At the hybrid DFT (HSE06) level, Na2ThAs2(10-11) in P-3m1 (13.7 Å film) shows an electron affinity χ of 4.13 eV.
According to DFT (r2SCAN), the Pb_Sn defect in a sheet of HfSnPtSe6 (1 in 4) has an electron affinity χ of 5.44 eV.
According to hybrid DFT (HSE06), Cs2PdBi2(010) in Cmcm (22.7 Å film) has an electron affinity χ of 1.66 eV.
At the DFT (PBEsol) level, Sr2SiF8(001) in C2/m (4.4 Å film) shows an electron affinity χ of 1.55 eV.